Simulation summary

Ba4GeTeBr2 (P2/m, monoclinic) / PBEsol / formation energy from the elements: -1.54 eV/atom
K2NaGa3Te6 (C2/m, monoclinic) / OFR2 (remark: doubtful: it includes the strain energy of another functional's geometry) / formation energy from the elements: -0.52 eV/atom
NiAs-type aluminium phosphide / LDA / formation energy from the elements: -0.43 eV/atom [observed: AlP (F-43m): formation enthalpy -39.8 kcal/mol, or -0.863 eV/atom (298 K)]
Ba2Sr2P2O (I4/mmm, tetragonal) / HSE06 / formation energy from the elements: -1.67 eV/atom